## RuPSe (P21/c), Br on Se's site
r2SCAN with HSE06 band edges results
transition level above valence band (+1/0): 0.49 eV
transition level below conduction band (+1/0): 0.33 eV
transition level above valence band (0/-1): 0.71 eV
transition level below conduction band (0/-1): 0.11 eV

## Co3ZnGa2 (P4/mmm), (100) surface, ending in 3 Co over ZnGa2
DFT (r2SCAN) results
work function: 4.46 eV

## Cd7ZnTe8 (F-43m), self-trapped electron
r2SCAN+rVV10 results
remark: no self-trapped carrier was found
trapping energy: 0.00 eV

## antiperovskite Sr$_3$SnO, lanthanum on the strontium site, at the chemical potential limit most favorable to the defect
r2SCAN+rVV10 with HSE06 band edges results
formation energy with Fermi level at valence band top (charge +1): -0.05 eV
formation energy with Fermi level at valence band top (charge 0): 0.11 eV